## monoclinic gallium sesquioxide, Ni interstitial
r2SCAN with HSE06 band edges results
remark: a lower state may be missing; less sure for a partly filled d or f shell; an unsure finite-size correction; the carriers may be the host's own; a charge may not be stable; the host's gap may be too narrow
E(4+/3+) - E_VBM: 0.78 eV
E_CBM - E(4+/3+): 3.41 eV